Within optB88-vdW, a neutral Br interstitial in Li4Cl3Br in C2/m (under +3% of biaxial strain in the (001) plane ({311} on the underlying cubic axes), 32-atom cell, from the pure elements) (remark: doubtful: it includes the strain energy of another functional's geometry) is found to have a ΔE_f of 2.34 eV.